DFT results

BaMgGa2Al2 in P-3m1 by r²SCAN -> bare intraband plasma frequency ħω_p 5.54 eV, smallest principal value of unscreened ħω_p 3.35 eV, lowest bulk plasmon energy 11.64 eV, LSPR quality factor −ε′/ε″ (λ = 633 nm) 0.29, solar absorptance of an opaque sample 36 %, luminous transmittance of a 10 nm thick film 22 %
SrLa2InO in P4/mmm by r2SCAN+rVV10 -> reflectance at a wavelength of 450 nm 51 %, reflectance at a wavelength of 550 nm 52 %, reflectance at a wavelength of 633 nm 57 %, reflectance at a wavelength of 650 nm 57 %
Sn₂Mg₂Sr in P2₁/m, No. 11 by HSE -> calculated energy gap including spin-orbit interaction 0.00 eV
Sn₂Ga₄RhLa₂ in I4/mmm, No. 139 by r²SCAN -> ε_2 at 0.5 eV excluding the intraband (Drude) term 32, ε_2 at 0.75 eV excluding the intraband (Drude) term 29, ε_2 at 1 eV excluding the intraband (Drude) term 40, ε_2 at 1.25 eV excluding the intraband (Drude) term 39, ε_2 at 1.5 eV excluding the intraband (Drude) term 29, ε_2 at 2 eV excluding the intraband (Drude) term 23
Na₂SbF₆ in P4₂/mnm, No. 136 by r²SCAN -> m*_DOS (electrons) 5.7 m0, effective density of states at the conduction band edge at 300 K 3.4e+20 per cm³, gap to the next-higher conduction band in the same spin channel 0.00 eV, valence-band hole effective mass 6.4 m0, valence band DOS mass 8.3 m0, effective valence band density of states (300 K) 6e+20 per cm³
C24H16Br4Cu2FeN8 in P-1 by r2SCAN+rVV10 -> stiffness coefficient c11 31.0 GPa, stiffness coefficient c12 18.2 GPa, stiffness coefficient c13 13.5 GPa, stiffness coefficient c22 42.4 GPa, stiffness coefficient c23 14.5 GPa, stiffness coefficient c33 37.4 GPa
NaH2F3 in Pnma by r2SCAN shifted to the HSE06 gap -> photon energy hν at the 1 per micron onset of direct absorption 9.95 eV, calculated offset of the absorption onset above the band gap 0.30 eV, photon energy hν at the 10 per micron onset of direct absorption 10.35 eV, direct absorption coefficient at 589 nm 0.00 per μm, theoretical maximum power conversion efficiency of a 0.5 μm thick solar cell from direct absorption 0.0 %
PtCaCl₆ in C2/c, No. 15 by HSE -> calculated band gap E_g 3.28 eV
Ga₃Pd₂Sr in P6/mmm, No. 191 by r²SCAN -> ε_2 at 3 eV excluding the intraband (Drude) term 8.9, ε_2 at 5 eV excluding the intraband (Drude) term 6.5
Al₂Y₂Ca in P4/mbm, No. 127 by r²SCAN -> ε_2 at 0.5 eV excluding the intraband (Drude) term 31, ε_2 at 0.75 eV excluding the intraband (Drude) term 39, ε_2 at 1 eV excluding the intraband (Drude) term 36, ε_2 at 1.25 eV excluding the intraband (Drude) term 25, ε_2 at 1.5 eV excluding the intraband (Drude) term 28, ε_2 at 2 eV excluding the intraband (Drude) term 12
GaRu₂Ge in P4/mmm, No. 123, recoil-free γ-ray resonance absorption by ruthenium-99 by r²SCAN -> Ru Mössbauer shift δ (w.r.t. Ru metal) -0.62 mm/s, nuclear quadrupole coupling constant of ruthenium -0.15 mm/s, principal component of the electric field gradient at the ruthenium site -1.96 ×10²¹ V/m², ruthenium electric field gradient (EFG) asymmetry parameter 0.65
Zr6MoRh in I4/mmm by r²SCAN -> bulk modulus K 115 GPa